At the ΔSCF r2SCAN with Berry-phase dipoles level, the neutral OV center in 3C-SiC with three side C atoms under (−0.5, −0.5, +0.5)% strain shows a Δμz of -0.799 D.

According to ΔSCF r2SCAN with Berry-phase dipoles, the singly negative NV centre in zinc-blende SiC subjected to a lattice strain of (+0.3, +0.3, +2) percent has a Δμz of -0.078 D.

At the ΔSCF r2SCAN with Berry-phase dipoles level, NV⁻ (diamond host, strain (−0.3, −0.3, 0)%) shows a Δμz of 2.24 D.